glassy InGaZnO$_{4}$, O atom (of a hydroxyl; neighbours Ga at 1.89 Å (which has 5 O), In at 2.08 Å (5 O); H at 1.013 Å; 1.01 Å from the defect) at interstitial H (charge +1; as a hydroxyl; nearest metals Ga at 2.5 Å, In at 2.6 Å, In at 2.7 Å, In at 2.9 Å and Ga at 2.9 Å) by r2SCAN ΔSCF (remark: a learned potential made the glass; includes a lasting rearrangement of the glass; without the cell's charged background, about 0.2 eV higher per unit of positive charge) => core-level O 1s binding-energy shift (relative to its element's mean in the defect-free film) 0.98 eV